tetragonal HfO₂, Co_Hf by DD-RSH-CAM (remark: a charge may not be stable; a further charge may be stable; this method missed its lab check) → lowest stable charge -4 e
free-standing (0001) film of 4 cation layers cut from hexagonal (P-3m1) La₂O₃, orientation referred to a 3.9 Å × 3.9 Å × 6.1 Å cell, 2×2 periodic cell, after adsorption of 1 NH₃ per 53 Å² on each face by LDA on r2SCAN+rVV10 geometries (remark: not checked against measurements; sensitive to the arrangement of H) → magnitude of the difference between its faces' vacuum levels 0.00 eV
bixbyite In₂O₃ (Ia3̄, no. 206), C_O-Mo_In associate, charge state +3, at the In site with 6 O neighbors at 2.18 Å by r2SCAN meta-GGA (remark: such values missed their lab check) → initial-state O 1s binding-energy shift from the perfect crystal (one atom 2.1 Å from the defect's centre) 3.24 eV, initial-state O 1s binding-energy shift from the perfect crystal (one atom 2.4 Å from the defect's centre, the lower in value of 2 sorts there) 1.24 eV, initial-state O 1s binding-energy shift from the perfect crystal (one atom 2.4 Å from the defect's centre, the higher in value of 2 sorts there) 1.46 eV, initial-state O 1s binding-energy shift from the perfect crystal (one atom 2.5 Å from the defect's centre) 1.28 eV, initial-state O 1s binding-energy shift from the perfect crystal (one atom 2.6 Å from the defect's centre) 1.18 eV, initial-state O 1s binding-energy shift from the perfect crystal (one atom 3.3 Å from the defect's centre, the lower in value of 2 sorts there) 1.20 eV
amorphous indium gallium zinc oxide with an atomic ratio of In:Ga:Zn = 3:1:1, 98 O atoms, quenched structure 7, no defects by r2SCAN meta-GGA (remark: not checked against measurements; a learned potential made the glass) → mean initial-state O 1s binding-energy shift (of the 14 bonded to 2 In and 1 Ga, relative to the mean of all) -0.10 eV, mean initial-state O 1s binding-energy shift (of the 11 bonded to 2 In, 1 Ga and 1 Zn, relative to the mean of all) 0.07 eV, mean initial-state O 1s binding-energy shift (of the 6 bonded to 2 In and 2 Zn, relative to the mean of all) -0.14 eV, mean initial-state O 1s binding-energy shift (of the 8 bonded to 3 In, relative to the mean of all) -0.25 eV, mean initial-state O 1s binding-energy shift (of the 9 bonded to 3 In and 1 Ga, relative to the mean of all) 0.14 eV, mean initial-state O 1s binding-energy shift (of the 17 bonded to 3 In and 1 Zn, relative to the mean of all) 0.11 eV
Ge-I, Sb_Ge-V_Ge associate, at the measured lattice, charge -3, atom: Ge with 3 Ge at 2.45 to 2.46 Å and 1 Sb at 2.66 Å, 2.7 Å from the defect by HSE06 ΔSCF on r2SCAN geometries (remark: such values missed their lab check; one k-point can split like atoms by about 0.3 eV) → core-level Ge 2p binding-energy shift (relative to the perfect crystal) -0.59 eV
gas-phase reaction [Li(OMe)]2 → 2 Li(OMe) by a collision-limit estimate on CCSD(T)//PBE0-D3(BJ) (remark: not checked against measurements) → log10 of an upper bound on the high-pressure rate constant in s⁻¹ (400 °C) -1.7
one Nb atom on free-standing monolayer 1T-TiS2 with one S vacancy in the upper face by r2SCAN+rVV10 (remark: this method missed its lab check; a lower state that displaces an atom of the sheet isn't counted; a site away from the opening is lower) → binding energy (at its deepest site, against the free atom, positive if bound) 5.50 eV, energy relative to bulk Nb (at its deepest site) 1.26 eV, energy relative to an adatom on the pristine sheet (at its deepest site) 0.10 eV
amorphous indium gallium zinc oxide with an atomic ratio of In:Ga:Zn = 4:1:1, Zn atom (bonded to 4 O at 1.89 to 2.06 Å), quenched structure 7, no defects by HSE06 on r2SCAN geometries (remark: such values missed their lab check; a learned potential made the glass) → quadrupole coupling C_Q of ⁶⁷Zn 23.9 MHz
SiO₂/Si(001) (model 2), Si dangling bond (backed by three Si, a centre of the Pb family) near the interface, 1.2 Å into the Si from interface 2, total charge 0, reaction: Si-H + NH3 → Si-NH2 + H2 by r2SCAN meta-GGA (remark: one path at one site in one model; the bonds that change differ from those named; not checked against measurements) → forward barrier 1.99 eV
gaseous Au(CO), name: carbonylgold by binary-encounter-Bethe (BEB) theory on G0W0 levels//ωB97X-D3(BJ) (remark: not checked against measurements) → total electron-impact ionization cross section at 50 eV 9.21 Å², total electron-impact ionization cross section at 70 eV 9.78 Å², total electron-impact ionization cross section at 100 eV 9.69 Å², total electron-impact ionization cross section at 200 eV 8.01 Å², total electron-impact ionization cross section at 500 eV 4.91 Å², total electron-impact ionization cross section at 1000 eV 3.03 Å²
hydroxylated anatase TiO2(001), with 4.7 terminal OH per nm², reaction O-H* + O-Ti(OEt)3* → (O)2Ti(OEt)2* + EtOH (later ligand exchange; following O-H* + Ti(OEt)4 → O-Ti(OEt)3* + EtOH; the grafted Ti is bonded to one O and one OH of the surface), 1.28 nm² cell by RPBE//r2SCAN+rVV10 (remark: r2SCAN+rVV10 missed its lab check on barriers; a higher saddle may lie on the way; a lower path may exist) → activation barrier 0.02 eV, reverse barrier (from the adsorbed products) 0.33 eV, overall barrier (largest rise from any state to a later one, desorption included) 0.02 eV
Cu (Fm3̄m, no. 225), brittle cleavage along a (100) sheet of Te solutes occupying Cu lattice sites, Te areal density 3.92 nm⁻², i.e. 1 per 4 in-plane primitive cells, uncharged cell, interlayer spacing 1.79 Å at the cut by r2SCAN+rVV10 on r2SCAN geometries (remark: not checked against measurements) → relaxed work of separation (both faces together) 2.35 J/m²
TaC (Fm3̄m, no. 225), unsupported 0.64-nm-thick nanosheet with (111) faces, made, 5 atomic layers thick, Ta-terminated top and bottom, current in the [12̄1] direction at 300 K by r2SCAN meta-GGA (remark: not checked against measurements) → ballistic conductance per width 6.46 G₀/nm, ballistic conductance per cross-sectional area 0.776 ×10¹⁵ S/m², ratio to the bulk's ballistic conductance per area 0.701, ratio to the bulk's conductivity (at the same constant relaxation time) 0.353
Ta2N (P-31m), Mg migration by the vacancy mechanism, on Ta's site, paired with a vacancy of Ta by PBEsol on r2SCAN geometries (remark: not checked against measurements) → solute-vacancy binding energy (positive if they attract) 0.05 eV
substitutional Hf on the Ni site in amorphous Ni₅₅W₄₅, averaged over sites by RPBE on r2SCAN geometries (remark: not checked against measurements; a learned potential made the glass) → substitution energy (against bulk Hf and bulk Ni) 0.33 eV
4H-SiC (P6₃mc, no. 186), Al_Si-F_C associate, 4H polytype, charge +2, on the C site with 4 Si at 1.89 Å and the Si site with 4 C at 1.89 to 1.90 Å, atom: C with 3 Si at 1.85 to 1.88 Å and 1 Al at 1.93 Å, 1.9 Å from the defect by r2SCAN ΔSCF (remark: such values missed their lab check) → core-level C 1s binding-energy shift (relative to the same site in the perfect crystal) 0.22 eV, core-level C 1s binding-energy shift (relative to the mean over C's sites in the perfect crystal) 0.24 eV, initial-state part of the C 1s shift (relative to the same site in the perfect crystal) 0.22 eV, final-state (screening) part of the C 1s shift (relative to the same site in the perfect crystal) 0.00 eV